Computed values

zinc(II) oxide, Cu incorporated on the Zn sublattice, charge +1, spin 1, about C1 symmetry, nucleus: Zn with 4 O at 1.95 to 2.04 Å, 3.21 Å from the atom with the most spin by r2SCAN on HSE06 geometries (remark: the isotropic part lacks core polarization) -> isotropic hyperfine coupling constant of ⁶⁷Zn -3.96 MHz, Zn-67 anisotropic HFCC A_dip (A∥ = A_iso + 2A_dip) 0.65 MHz